formula	symmetry	case	theory	remark	result
Sn2ZrSe5Te	P3m1, no. 156	-	rev-vdW-DF2	-	density of states within about 0.2 eV of the Fermi level 0.197 states/eV per atom
Au-Cu-In-Sn compound AuCu2InSn4	P-3m1, no. 164	-	DFT (r2SCAN)	-	density of states within about 0.2 eV of the Fermi level 0.416 states/eV per atom
Ba-Au-In compound Ba2Au6In	Fm-3m, no. 225	-	MS2	doubtful	density of states within about 0.2 eV of the Fermi level 0.265 states/eV per atom
lanthanum ruthenium silicide (LaRu2Si)	Cmcm, no. 63	at 16 GPa	DFT-PBEsol	-	density of states within about 0.2 eV of the Fermi level 0.638 states/eV per atom
Ir-Co-Ag compound IrCo5Ag2	Amm2, no. 38	uniaxial [001] strain of +1%	DFT-PBEsol	-	density of states within about 0.2 eV of the Fermi level 1.188 states/eV per atom; spin polarisation near the Fermi level -65.95 %; largest spin moment on one atom 1.857 μB; energy relative to the unstrained cell 0.606 meV/atom; uniaxial stress, positive in tension 1.406 GPa
cobalt zinc silicide (Co4ZnSi3)	R3, no. 146	-2.4% biaxial strain in (0001), no Poisson relaxation	DFT-PBEsol	-	density of states within about 0.2 eV of the Fermi level 0.755 states/eV per atom; spin polarisation near the Fermi level -6.80 %; largest spin moment on one atom 0.276 μB; energy relative to the unstrained cell 21.83 meV/atom; mean in-plane stress, positive in tension -13.64 GPa
alpha-Ti	P63/mmc	+6.75% shear strain between [0001] and [11-20]	SG4	doubtful: the average over energy may be far from the value at the Fermi level itself, and can even change the other way	density of states within about 0.2 eV of the Fermi level 1.153 states/eV per atom
Rh-Ni compound Rh2Ni3	Immm, no. 71	-	DFT (LDA)	-	density of states within about 0.2 eV of the Fermi level 1.962 states/eV per atom; largest spin moment on one atom 0.008 μB
NpAsS	P4/nmm, no. 129	(001) plane strained biaxially by +0.5%	hybrid DFT (HSE06)	-	density of states within about 0.2 eV of the Fermi level 0.248 states/eV per atom; spin polarisation near the Fermi level 45.66 %; largest spin moment on one atom 3.488 μB
Y-Pd-Zn compound Y2PdZn	P4/mmm, no. 123	-	AM05	-	density of states within about 0.2 eV of the Fermi level 0.651 states/eV per atom; mean Fermi velocity 4.325 10⁵ m/s
rock-salt YTe	Fm-3m, no. 225	-	DFT (r2SCAN)	-	density of states within about 0.2 eV of the Fermi level 0.572 states/eV per atom; mean Fermi velocity 7.987 10⁵ m/s
Mn-Fe-Co compound Mn3Fe2Co2	Fmmm, no. 69	uniaxial [001] strain of +1.6%	DFT (r2SCAN)	-	density of states within about 0.2 eV of the Fermi level 0.625 states/eV per atom; spin polarisation near the Fermi level -52.32 %; largest spin moment on one atom 3.690 μB; energy relative to the unstrained cell 2.085 meV/atom; uniaxial stress, positive in tension 3.255 GPa
platinum niobium sulfide (Pt2NbS6)	C2/m, no. 12	-	r²SCAN-L	-	density of states within about 0.2 eV of the Fermi level 0.610 states/eV per atom
δ′-Ti2N	-	(110) plane strained biaxially by +0.75%	DFT (r2SCAN)	-	density of states within about 0.2 eV of the Fermi level 0.420 states/eV per atom; energy relative to the unstrained cell 1.189 meV/atom; mean in-plane stress, positive in tension 2.232 GPa
Co7Ni2Cu	P3m1	-	DFT (r2SCAN)	-	density of states within about 0.2 eV of the Fermi level 0.662 states/eV per atom; spin polarisation near the Fermi level -61.16 %; largest spin moment on one atom 1.859 μB
1T-NbTe2	-	-	rev-vdW-DF2	-	density of states within about 0.2 eV of the Fermi level 0.684 states/eV per atom; mean Fermi velocity 4.315 10⁵ m/s; energy relative to the C2/m structure 38.72 meV/atom